Ti2MoTe6 [C2/m] by r2SCAN+rVV10 -> mean distance from the Ti site to its 8 nearest neighbours 2.977 Å
Sc5TiRu8In2 [P2/m] by DFT-r2SCAN -> mean distance from the Ti site to its 8 nearest neighbours 2.688 Å